Simulation summary

[r2SCAN meta-GGA] As₃HfO₁₂Ta (No. 161): electrons per atom (filled shells, As 4p) = 1.1, band centre from the valence band top (filled shells, As 4p) = -4.70 eV, electrons per atom (filled shells, O 2p) = 5.0, band centre from the valence band top (filled shells, O 2p) = -2.25 eV
[r2SCAN meta-GGA] PuRh₂ (No. 227): electrons per atom (filled shells, Pu 6d) = 2.4, band centre from the Fermi level (filled shells, Pu 6d) = -2.84 eV, electrons per atom (filled shells, Pu 5f) = 5.3, band centre from the Fermi level (filled shells, Pu 5f) = -1.24 eV, electrons per atom (filled shells, Rh 4d) = 8.2, band centre from the Fermi level (filled shells, Rh 4d) = -2.65 eV
[r2SCAN meta-GGA] AgGaZr (No. 189): electrons per atom (filled shells, Ga 4p) = 2.7, band centre from the Fermi level (filled shells, Ga 4p) = -2.56 eV
[r2SCAN meta-GGA] Al₃Ga₂O₈ (No. 12): electrons per atom (filled shells, Ga 4s) = 0.5, band centre from the Fermi level (filled shells, Ga 4s) = -6.07 eV, electrons per atom (filled shells, Ga 4p) = 0.8, band centre from the Fermi level (filled shells, Ga 4p) = -3.90 eV, electrons per atom (filled shells, Al 3p) = 0.6, band centre from the Fermi level (filled shells, Al 3p) = -3.89 eV
[r2SCAN+rVV10] CaCl₈In₃Na₃ (No. 166): electrons per atom (filled shells, In 5s) = 1.9, band centre from the valence band top (filled shells, In 5s) = -2.00 eV, electrons per atom (filled shells, In 5p) = 0.8, electrons per atom (filled shells, Cl 3p) = 5.6, band centre from the valence band top (filled shells, Cl 3p) = -2.45 eV
[r2SCAN meta-GGA] As₂BaO₈Sc (No. 12): electrons per atom (filled shells, As 4p) = 1.1, band centre from the Fermi level (filled shells, As 4p) = -4.20 eV, electrons per atom (filled shells, O 2p) = 5.0, band centre from the Fermi level (filled shells, O 2p) = -1.94 eV
[r2SCAN meta-GGA] BiCs₃F₇ (No. 8): electrons per atom (filled shells, F 2p) = 5.7, band centre from the valence band top (filled shells, F 2p) = -2.95 eV
[r2SCAN meta-GGA] IrLa₄Si₃ (No. 25): electrons per atom (filled shells, La 5d) = 2.2, band centre from the Fermi level (filled shells, La 5d) = -2.00 eV, electrons per atom (filled shells, La 4f) = 0.2, band centre from the Fermi level (filled shells, La 4f) = -1.65 eV, electrons per atom (filled shells, Ir 5d) = 8.0, band centre from the Fermi level (filled shells, Ir 5d) = -2.70 eV
[r2SCAN+rVV10] FeNiSe₂ (No. 115): electrons per atom (filled shells, Ni 3d) = 8.8, band centre from the Fermi level (filled shells, Ni 3d) = -1.99 eV, electrons per atom (filled shells, Fe 3d) = 6.5, band centre from the Fermi level (filled shells, Fe 3d) = -3.35 eV, electrons per atom (filled shells, Se 4p) = 4.6, band centre from the Fermi level (filled shells, Se 4p) = -3.83 eV
[r2SCAN meta-GGA] CuOTl (No. 119): electrons per atom (filled shells, Tl 6s) = 1.7, band centre from the valence band top (filled shells, Tl 6s) = -4.64 eV, electrons per atom (filled shells, Tl 6p) = 1.0, band centre from the valence band top (filled shells, Tl 6p) = -3.44 eV, electrons per atom (filled shells, Cu 3d) = 9.6, band centre from the valence band top (filled shells, Cu 3d) = -1.86 eV
[r2SCAN meta-GGA] CuF₆K₂Rb (No. 14): electrons per atom (filled shells, Rb 4p) = 6.0, band centre from the valence band top (filled shells, Rb 4p) = -7.53 eV, electrons per atom (filled shells, K 3p) = 6.0, band centre from the valence band top (filled shells, K 3p) = -10.14 eV, electrons per atom (filled shells, Cu 3d) = 8.7, band centre from the valence band top (filled shells, Cu 3d) = -2.95 eV
[r2SCAN meta-GGA] Ag₂AlAu₄Y (No. 166): electrons per atom (filled shells, Y 4d) = 2.2, band centre from the Fermi level (filled shells, Y 4d) = -3.15 eV, electrons per atom (filled shells, Ag 4d) = 9.8, band centre from the Fermi level (filled shells, Ag 4d) = -4.92 eV, electrons per atom (filled shells, Au 5d) = 9.7, band centre from the Fermi level (filled shells, Au 5d) = -4.96 eV